Computed values

hybrid DFT (HSE06) predicts that the Cr_Mo defect in MoNa₃Cl₆ (space group P-31c) (1 in every 4 substituted) has a substitutional energy of -1.14 eV.

DFT (r2SCAN) predicts that the Pb_In defect in In₃Pd₄ (space group R-3) (1 in every 12 substituted) (remark: doubtful) has a substitutional energy of 0.88 eV.

hybrid DFT (HSE06) predicts that the Ni_Cr defect in CrNb₂TaN₂ (space group P4/nmm) (1 in every 8 substituted) has a substitutional energy of 0.45 eV.

PBEsol+D3(BJ) gives the Cu_Cd defect (site 4 of 4) in HgCd₄SeTe₄ (space group P1) (1 in every 12 substituted) (remark: doubtful: it includes the strain energy of another functional's geometry) a substitutional energy of 0.99 eV.

r2SCAN+D3(BJ)-ATM gives Ge substituting for P (next to 4 In) in InGaPAs (space group P-4m2) (1 in 8) a substitutional energy of 1.49 eV.

PET-MAD-S 1.6 (machine-learned potential) gives the Hf_Ti defect in Mo₅Ta₄Ti (space group P4/mmm) (1 in every 4 substituted) a substitutional energy of 0.16 eV.

SevenNet-l3i5 (machine-learned potential) predicts that the Rh_Pd defect in InPd₃ (space group Pm-3m) (1 in every 24 substituted) has a substitutional energy of 0.55 eV.

vdW-DF-cx predicts that the S_O defect (next to 2 Al and 2 Mg) in calcium titanate-type Al₂MgO₄ (1 in every 40 substituted) (remark: doubtful: it includes the strain energy of another functional's geometry) has a substitutional energy of 5.88 eV.

LAK predicts that Cu substituting for Cr in Cr2Ir (space group Fd-3m) (1 in 16) (remark: doubtful: it includes the strain energy of another functional's geometry) has a substitutional energy of 0.72 eV.

hybrid DFT (HSE06) gives the In_Cd defect (site 2 of 2) in BiAlCd₂O₆ (space group R3) (1 in every 8 substituted) a substitutional energy of -0.62 eV.

r2SCAN+rVV10 predicts that In substituting for Si (site 4 of 5) in SnSi9 (space group Cm) (1 in 45) (remark: doubtful) has a substitutional energy of 0.96 eV.

DFT (PBEsol) gives the Zn_Al defect (site 1 of 3) in Al₅Rh₄Ta (space group P4/mmm) (1 in every 20 substituted) a substitutional energy of 0.95 eV.

r2SCAN+D3(BJ) predicts that the Si_As defect (site 3 of 8) in ordered In₀.₆₂₅Al₀.₃₇₅As (space group R3m) (1 in every 24 substituted) (remark: doubtful: it includes the strain energy of another functional's geometry) has a substitutional energy of 2.10 eV.

r2SCAN+SOC gives the S_Te defect in ordered ScTe₀.₅Se₀.₅ (space group R3m) (1 in every 7 substituted) (remark: doubtful: it includes the strain energy of another functional's geometry) a substitutional energy of -0.97 eV.

DFT (r2SCAN) gives the K_La defect in Al₃GaPd₄La₂ (space group C222) (1 in every 6 substituted) a substitutional energy of 2.45 eV.

hybrid DFT (HSE06) predicts that the Ba_Ca defect in Ni₃PtCa₂ (space group R-3m) (1 in every 8 substituted) (remark: doubtful: it includes the strain energy of another functional's geometry) has a substitutional energy of 0.93 eV.

DFT (LDA) gives Sb substituting for Ge (site 1 of 4) in Sn2Si5Ge7 (space group I-4m2) (1 in 14) a substitutional energy of 0.93 eV.

r2SCAN+rVV10+SOC predicts that Te substituting for P in Hg2GeSiP4 (space group I-4) (1 in 20) (remark: doubtful: it includes the strain energy of another functional's geometry) has a substitutional energy of 1.29 eV.

hybrid DFT (HSE06) gives the Li_Pd defect (site 5 of 7) in Ag₃Pd₁₃ (space group Amm2) (1 in every 26 substituted) (remark: doubtful: it includes the strain energy of another functional's geometry) a substitutional energy of -1.17 eV.

DFT (PBEsol) predicts that Ti substituting for Al in Co2AlSi2 (space group P-3m1) (1 in 6) has a substitutional energy of 0.04 eV.

DFT (r2SCAN) gives the Lu_In defect in delafossite InAgO₂ (1 in every 7 substituted) a substitutional energy of -4.71 eV.

r2SCAN+rVV10 predicts that Na substituting for Sc in Sc4C3 (space group I-43d) (1 in 16) (remark: doubtful: it includes the strain energy of another functional's geometry) has a substitutional energy of 4.30 eV.

DFT (r2SCAN) gives the Co_Pd defect in ZnPd₂Y₃ (space group P4/mmm) (1 in every 8 substituted) a substitutional energy of 1.96 eV.

r2SCAN+rVV10 gives the La_Y defect in ZnIr₂Y₃Mg₃ (space group P31m) (1 in every 9 substituted) (remark: doubtful: it includes the strain energy of another functional's geometry) a substitutional energy of 0.19 eV.